{"formula": "zinc-blende SiGe", "case": "gallium-vacancy pair (Ga_Si–V_Ge), ordered compound, not a random alloy, M_tot(q = +1) = 0 μB, M_tot(q = 0) = 1 μB", "xc": "r2SCAN meta-GGA", "remark": "the same atoms are lower as another defect; one charge would lose its carrier to a band; such values missed their lab check", "PL band width W(0 K) for electron capture by the +1 state [eV]": 0.04}
{"formula": "4H-SiC", "sg": "P6_3mc", "case": "scandium-scandium pair (Sc_Si–Sc_Si), Si_k–Si_k site pair, M(q = 0) = 0 μ_B, M(q = -1) = 1 μ_B, with the q = -1 state metastable", "xc": "r2SCAN meta-GGA", "remark": "the spin is unsure; may be a broken-symmetry spin state; such values missed their lab check", "PL band width W(0 K) for electron capture by the 0 state [eV]": 0.32}
{"formula": "α-Al2O3", "sg": "R-3c", "case": "tantalum interstitial defect, M_tot = 1 μ_B at q = +2, M_tot = 2 μ_B at q = +1", "xc": "HSE06 hybrid DFT", "remark": "one charge is never the lowest (negative U); such values missed their lab check", "PL band width W(0 K) for electron capture by the +2 state [eV]": 0.75, "PL FWHM (0 K, hole capture, initial charge +1) [eV]": 0.74}
{"formula": "beta-Ga2O3", "case": "zirconium-vacancy pair (Zr_Ga–V_O), Ga site: 6-fold O coordination, mean distance 2.00 Å, O site: 3-fold Ga coordination, mean distance 1.87 Å, net moment 0 μB (q = +1) and 1 μB (q = 0)", "xc": "HISS", "remark": "the pair isn't bound at some charges; the host also self-traps holes; such values missed their lab check", "PL FWHM (0 K, hole capture, initial charge 0) [eV]": 0.50}
{"formula": "diamond (C)", "case": "beryllium-vacancy pair (Be_C–V_C), M_tot = 0 μ_B at q = 0, M_tot = 1 μ_B at q = -1", "xc": "HSE06 hybrid DFT", "remark": "such values missed their lab check", "PL FWHM (0 K, hole capture, initial charge -1) [eV]": 0.18}